First-principles data

DFT (PBEsol) run on AuIn₆Bi₂ intermetallic (P2/m), (100)-oriented surface, 13.4 Å thick film finished: near-Fermi-level density of states (DOS, window half-width ≈ 0.2 eV) = 0.446 states/eV per atom
optB86b-vdW run on Ag₃Cu intermetallic (P4/mmm) finished: near-Fermi-level density of states (DOS, window half-width ≈ 0.2 eV) = 0.280 states/eV per atom, ⟨vF⟩ = 10.07 10⁵ m/s